Computed values

He trapped at a vacancy of Si in VSi2 (P6222) (He next to 7 Si and 5 V) was studied in DFT (r2SCAN) (remark: not checked against measurements), where its vacancy trapping energy of interstitial helium neglecting zero-point energy (positive when trapping is favorable) equals 3.22 eV and its interstitial He–vacancy binding energy including zero-point energy (positive = attractive) equals 3.26 eV.
Within r2SCAN+rVV10, a gain peak (mostly the symmetric stretch of H bonded to Mo and Si) in the infrared difference spectrum (after less before, reacting groups only, field normal to the surface, 20 cm-1 line width) of the step Si2H6 → SiH3* + SiH3* on bare Mo(110) (1.1 nm² cell) (remark: not checked against measurements; the product may have lower forms) is found to have an increase in infrared intensity per cell (equivalent single line of the same height) of 34 km/mol.
Within DFT (r2SCAN), an O atom (bonded to 1 In and 2 Ga; to 2 In and 2 Ga without the defect; 3.36 Å from the defect) at an O vacancy (charge +2; the missing O was bonded to 2 In and 2 Ga; nearest metals Ga at 2.2 Å, In at 2.4 Å, In at 2.5 Å, Ga at 3.0 Å and Ga at 3.3 Å) in amorphous In-Ga-Zn oxide (In:Ga:Zn = 2:3:1) (remark: such values missed their lab check; a learned potential made the glass) is found to have an oxygen-17 quadrupolar coupling C_Q of -2.67 MHz and a η (EFG) of 0.45.
Within r2SCAN on HSE06 geometries, a gallium dopant on an aluminum site adjacent to a lithium dopant on an aluminum site in w-aluminum nitride (charge -1, spin 1/2, about Cs symmetry, nucleus: N with 4 Al at 1.89 to 1.91 Å, 2.88 Å from the atom with the most spin, mean of 2 alike) (remark: in a test radical the isotropic part was over 25% off the all-electron value) is found to have an isotropic hyperfine parameter A_iso of ¹⁴N of 4.60 MHz and a dipolar hyperfine coupling T of ¹⁴N (A∥ = A_iso + 2T) of 2.58 MHz.